DFT results

According to r²SCAN+rVV10, a surface O atom (bonded to 3 Zr; 2.5 Å below the surface's top heavy atom; one of 3 alike) of clean m-ZrO₂(1̄11) has a distance from O to its nearest bonded Zr neighbour of 2.00 angstrom and a d_max(O–Zr) of 2.21 angstrom.